Computed values

C3Si [P-4m2], neutral C monovacancy (next to 2 C and 2 Si), biaxially strained by +1% in the (001) plane, cell of 32 atoms by WC (remark: doubtful: the moment doesn't fit the electron count, so bands are partly filled on this k-mesh) -> net spin magnetic moment per cell 1.196 Bohr magnetons, largest atomic spin magnetic moment 0.144 Bohr magnetons
monoclinic InNbO4, neutral In monovacancy, simulation box of 24 atoms by GGA-PBEsol -> net spin magnetic moment per cell 3 Bohr magnetons, largest atomic spin magnetic moment 0.794 Bohr magnetons
K2TaNbO6 [C2], N substituting for O (site 1 of 5), 1 in 18 by mBJ -> net spin magnetic moment per cell 1 Bohr magnetons, largest atomic spin magnetic moment 0.584 Bohr magnetons
ZrSiC2 [P3m1], neutral C vacancy (site 3 of 6), 36-atom cell by RPBE (remark: doubtful: the moment doesn't fit the electron count, so bands are partly filled on this k-mesh) -> net spin magnetic moment per cell 1.552 Bohr magnetons, largest atomic spin magnetic moment 0.139 Bohr magnetons
tetragonal BiOI, Sn atom occupying a Bi lattice site, substitution level 1/8 by LDA (remark: doubtful) -> net spin magnetic moment per cell 0.075 Bohr magnetons, largest atomic spin magnetic moment 0.015 Bohr magnetons
Zn2SiO4 [I-42d], neutral Zn vacancy, 28-atom cell by WC (remark: doubtful) -> net spin magnetic moment per cell 2 Bohr magnetons
KLaTi2O6 [P4/mmm], Hf atom occupying a La lattice site, substitution level 1/4 by mBJ (remark: doubtful) -> net spin magnetic moment per cell 1 Bohr magnetons
TiSi3C4 [P3m1], P atom occupying a C lattice site (site 4 of 4), substitution level 1/16 by GGA-PBE (remark: doubtful) -> net spin magnetic moment per cell 0.002 Bohr magnetons, largest atomic spin magnetic moment 0.000 Bohr magnetons
schiavinatoite (BNbO4), neutral B monovacancy, simulation box of 36 atoms by r²SCAN (remark: doubtful: the moment doesn't fit the electron count, so bands are partly filled on this k-mesh) -> net spin magnetic moment per cell 2.882 Bohr magnetons, largest atomic spin magnetic moment 0.524 Bohr magnetons
CsRbFCl [P4mm], neutral Cl monovacancy, simulation box of 32 atoms by r²SCAN -> net spin magnetic moment per cell 1 Bohr magnetons, largest atomic spin magnetic moment 0.016 Bohr magnetons
Ge2Si [P3m1], In substituting for Ge (site 6 of 8), 12.5% In by GGA-PBE (remark: doubtful) -> net spin magnetic moment per cell 0.143 Bohr magnetons, largest atomic spin magnetic moment 0.036 Bohr magnetons
Ba3ZrSn2O9 [P-3m1], neutral Sn monovacancy, simulation box of 45 atoms by AM05 -> net spin magnetic moment per cell 4 Bohr magnetons, largest atomic spin magnetic moment 0.395 Bohr magnetons
B2 FeCo [Pm-3m], Mn atom occupying a Fe lattice site, substitution level 1/16 by GGA-PBEsol -> net spin magnetic moment per cell 71.53 Bohr magnetons, largest atomic spin magnetic moment 3.009 Bohr magnetons
AlGa2P2As [Imm2], O atom occupying a P lattice site (next to 2 Al and 2 Ga), substitution level 1/10 by LDA (remark: doubtful) -> net spin magnetic moment per cell 0.332 Bohr magnetons, largest atomic spin magnetic moment 0.081 Bohr magnetons
GeSi2N4 [Pm], neutral N vacancy (site 7 of 8), 28-atom cell by HSE (remark: doubtful) -> net spin magnetic moment per cell 0.000 Bohr magnetons, largest atomic spin magnetic moment 0.000 Bohr magnetons
tetragonal perovskite BaTiO3, neutral O monovacancy (next to 2 Ti), simulation box of 30 atoms by GGA-PBEsol (remark: doubtful: the moment doesn't fit the electron count, so bands are partly filled on this k-mesh) -> net spin magnetic moment per cell 1.04 Bohr magnetons, largest atomic spin magnetic moment 0.177 Bohr magnetons